Simulation summary

- trigonal Pt₂Al₃ (P-3m1), free-standing 1.18 nm diameter [2-1-10] nanowire, Al₁₇Pt₁₂ per period, 29 atoms in total: PBEsol on rescaled r2SCAN geometries (remark: not checked against measurements; partly reconstructed from the ideal cut) excess energy over the bulk crystal (0 K, surplus atoms referred to Pt metal) 0.620 eV/atom, excess energy per nominal surface area (0 K, surplus atoms referred to Pt metal) 1.85 J/m²
- tetragonal Os₂Al₃ (I4/mmm), free-standing 1.1 nm thick (110) film, 5-layer slab: RPBE on rescaled r2SCAN geometries (remark: not checked against measurements) excess energy over the bulk crystal (0 K) 0.313 eV/atom, excess energy per nominal surface area (0 K) 1.97 J/m²
- orthorhombic HfSi₂ (Cmcm), free-standing 0.92 nm diameter [001] nanowire, Hf₅Si₁₀ per period, 15 atoms in total: DFT-r2SCAN (remark: not checked against measurements; partly reconstructed from the ideal cut; magnetic here, unlike the bulk, perhaps spuriously) excess energy over the bulk crystal (0 K) 0.878 eV/atom, excess energy per nominal surface area (0 K) 2.00 J/m²
- HfN (Fm-3m), free-standing 0.6 nm diameter [110] nanowire, 8 atoms per repeat, as Hf4N4: DFT-r2SCAN (remark: not checked against measurements; magnetic here, unlike the bulk, perhaps spuriously) excess energy over the bulk crystal (0 K) 1.219 eV/atom, excess energy per nominal surface area (0 K) 2.58 J/m²